{"formula": "Ga2TeSe", "sg": "P3m1", "xc": "PET-OMAD-S+D3(BJ) (machine-learned potential)", "formation energy per atom [eV/atom]": -0.4}
{"formula": "Ir11Ni", "sg": "P-6m2, No. 187", "case": "external pressure of 4 GPa", "xc": "PET-OMAD-S (machine-learned potential)", "remark": "without LO-TO splitting", "highest phonon wavenumber at q = 0 (without LO–TO splitting) [1/cm]": 268}